Calculated properties

With ωB97X-D3(BJ), we obtain for gaseous SiH3(NC4H8) (name: (pyrrolidino)silane) a Si–H distance (center to ligand) of 1.496 Å, a Si-N internuclear distance of 1.713 Å, a smallest angle subtended at silicon by two bonded hydrogen atoms of 107 °, a maximum H-Si-H angle of 111 °, a smallest H–Si–N bond angle of 108 ° and a maximum H-Si-N angle of 115 °.
Calculations on the second transition state in the aqueous cleavage of the Si-H bond of Si(SiH3)3-H (a cluster model of silicon) by HO2⁻ (keeping its O-O bond) (3 further explicit waters, etchant at 1 mol/L, associative path; at this point: Si-H breaks and H transfer) with B3LYP-D4/C-PCM yield a Si–H(leaving group) distance of 1.975 Å and an absolute value of the imaginary frequency of 987 cm^-1.
With B3LYP-D4/C-PCM, we obtain for the first transition state in the aqueous cleavage of the Si-H bond of Si(OH)2F-H by HF2⁻ (3 further explicit waters, etchant at 1 mol/L, associative path; at this point: Si-F forms) a Si–H(leaving group) distance of 1.466 Å, an absolute value of the imaginary frequency of 106 cm^-1, an interatomic distance r(Si-F) for the developing bond of 2.231 Å and an angle θ between the incipient bond and the bond to the leaving group (LG) of 79 °.
Calculations on the second transition state in the aqueous cleavage of the Si-H bond of SiH(SiH3)2-H (a cluster model of silicon) by NH3 (3 further explicit waters, etchant at 1 mol/L, direct path with no adduct; at this point: H transfer) with B3LYP-D4/C-PCM yield a Si–H(leaving group) distance of 3.485 Å and an absolute value of the imaginary frequency of 708 cm^-1.
Calculations on the first transition state in the aqueous oxidation of the Si-H bond of Si(OH)2F-H by HO2⁻ (3 further explicit waters, etchant at 1 mol/L, multistep oxidation; at this point: Si-O forms) with B3LYP-D4/C-PCM yield a Si–H(leaving group) distance of 1.466 Å, an absolute value of the imaginary frequency of 46 cm^-1, an interatomic distance r(Si-O) for the developing bond of 2.777 Å and an angle θ between the incipient bond and the bond to the leaving group (LG) of 74 °.
With ωB97X-D3(BJ), we obtain for the vapor-phase oxidative addition (OA) step Pt(CH3)2 + SiH2Cl2 → PtH(SiHCl2)(CH3)2 (remark: a species has a lower, rearranged form; the bond is only partly broken in the product) a Si–H distance in the product (broken bond) of 1.66 Å, a Mayer bond index for the cleaved Si-H bond in the product of 0.55, a new Pt–Si bond length in the product of 2.28 Å, a Pt-Si Mayer BO (bond formed, product) of 0.75, a new Pt–H bond length in the product of 1.74 Å and a Pt-H Mayer BO (bond formed, product) of 0.38.
Calculations on the second transition state in the aqueous cleavage of the Si-H bond of Si-H at a corner of a ten-atom cage cut from silicon and capped with H, as on a (111) face (a cluster model of silicon) by F⁻ (3 further explicit waters, etchant at 1 mol/L, associative path; at this point: Si-H breaks) with B3LYP-D4/C-PCM yield a Si–H(leaving group) distance of 2.674 Å and an absolute value of the imaginary frequency of 156 cm^-1.
Calculations on gaseous SiH3Cl with PBE0-D3(BJ) yield a bond length d(Si–H) of 1.48 Å and a bond length d(Si–Cl) of 2.06 Å.
Calculations on the transition state of the gas-phase ligand exchange SiH2Cl2 + Al(N(CH3)2)3 → SiHCl2N(CH3)2 + AlH(N(CH3)2)2 (singlet path, step 1 of 2) with ωB97X-D3(BJ) yield a length of the Si–H bond that is cleaved in the reaction of 1.56 Å, a Mayer bond order of the Si–H bond broken in the reaction of 0.65, a length of the Al–N bond that is cleaved in the reaction of 1.91 Å, a Mayer bond order of the Al–N bond broken in the reaction of 0.71, a distance between the Si and N atoms that become bonded in the reaction of 2.03 Å and a Mayer bond order of the Si–N bond formed in the reaction of 0.58.
Calculations on the third transition state in the aqueous oxidation of the Si-H bond of SiHF2-H by HO2⁻ (3 further explicit waters, etchant at 1 mol/L, multistep oxidation; at this point: Si-O forms and Si-O breaks) with B3LYP-D4/C-PCM yield a Si–H(leaving group) distance of 1.459 Å, an absolute value of the imaginary frequency of 67 cm^-1, an interatomic distance r(Si-O) for the developing bond of 2.809 Å and an angle θ between the incipient bond and the bond to the leaving group (LG) of 70 °.
With ωB97X-D3(BJ), we obtain for the gas-phase reaction SiCl(CH3)3 + SiH(NH2)3 → SiH(CH3)3 + SiCl(NH2)3 (second reactant: a molecular model of a hydride on nitride; surface modeled: silicon nitride) an interatomic distance R(Si-H) of the newly created bond in the first product of 1.49 Å, a Mayer bond order (MBO) of the newly formed Si–H bond in the first product of 0.94, a Hirshfeld partial charge on the Si atom of the first product of 0.36 e, a distance between the newly bonded Si and Cl atoms in the second product of 2.07 Å, a BO_Mayer(Si–Cl) of the new bond in product 2 of 1.10 and a Hirshfeld (stockholder) charge on the second product's Si atom of 0.44 e.
With B3LYP-D4/C-PCM, we obtain for the first transition state in the aqueous cleavage of the Si-H bond of Si(SiH3)3-H (a cluster model of silicon) by HO2⁻ (keeping its O-O bond) (3 further explicit waters, etchant at 1 mol/L, associative path; at this point: Si-O forms) a Si–H(leaving group) distance of 1.541 Å, an absolute value of the imaginary frequency of 71 cm^-1, an interatomic distance r(Si-O) for the developing bond of 2.254 Å and an angle θ between the incipient bond and the bond to the leaving group (LG) of 177 °.
With ωB97X-D3(BJ), we obtain for an intermediate (IM) formed from SiH2Cl2 and SiH2 en route to the insertion product SiH3SiHCl2 in the gas phase (singlet, with both the old and the new bonds, off the path) a length of the Si–H bond that is cleaved in the reaction of 1.87 Å, a Mayer bond order of the Si–H bond broken in the reaction of 0.28, an internuclear distance R(Si–Si) of the bond created by the reaction of 2.39 Å, a MBO(Si–Si) for the bond made in the reaction of 0.68, a distance between the Si and H atoms that become bonded in the reaction of 1.55 Å and a Mayer bond order of the Si–H bond formed in the reaction of 0.67.
With B3LYP-D4/C-PCM, we obtain for the transition state in the aqueous cleavage of the Si-H bond of Si(SiH3)3-H (a cluster model of silicon) by two HF (3 further explicit waters, etchant at 1 mol/L, its parts already together, direct path with no adduct; at this point: Si-F forms, Si-H breaks and 5 H transfers) a Si–H(leaving group) distance of 1.785 Å, an absolute value of the imaginary frequency of 902 cm^-1, an interatomic distance r(Si-F) for the developing bond of 1.799 Å and an angle θ between the incipient bond and the bond to the leaving group (LG) of 179 °.
With ωB97X-D3(BJ), we obtain for the vapor-phase oxidative addition (OA) step Ru(CO)3 + SiH4 → RuH(SiH3)(CO)3 a Si–H distance in the product (broken bond) of 2.66 Å, a Mayer bond index for the cleaved Si-H bond in the product of 0.03, a new Ru–Si bond length in the product of 2.33 Å, a Ru-Si Mayer BO (bond formed, product) of 0.98, a new Ru–H bond length in the product of 1.65 Å and a Ru-H Mayer BO (bond formed, product) of 0.80.
With B3LYP-D4/C-PCM, we obtain for the second intermediate in the aqueous oxidation of the Si-H bond of Si(GeH3)(SiH3)(OH)-H (a cluster model of SiGe) by peracetic acid (3 further explicit waters, etchant at 1 mol/L, multistep oxidation; at this point: adduct) a Si–H(leaving group) distance of 1.478 Å.